CsU₂O₄F₅ [Cmcm, no. 63] by DFT (r2SCAN) -> mass per unit volume 5.55 g/cm³
Mg₃CrHf₂N₆ [C2/m, no. 12] by DFT (r2SCAN) -> mass per unit volume 7.40 g/cm³
Ra₂LaCu₂CoO₇ [Pmmm, no. 47] by r²SCAN+U -> mass per unit volume 7.84 g/cm³, spin-orbit-corrected formation energy per atom -2.087 eV/atom
ThCo₉Si₂ [I4₁/amd, no. 141] by DFT (r2SCAN) -> mass per unit volume 9.03 g/cm³
AgBiCuF₆ [C2/c, no. 15] by DFT (r2SCAN) -> mass per unit volume 6.01 g/cm³
ZnC₄N₆ [Pnma, no. 62] by r²SCAN+rVV10 -> mass per unit volume 1.99 g/cm³
AgTi₂S₄ [C2/m, no. 12] by DFT (r2SCAN) -> mass per unit volume 4.12 g/cm³
Ba2MgAu4Sn3 [P-4m2] by DFT (r2SCAN) -> mass per unit volume 9.25 g/cm³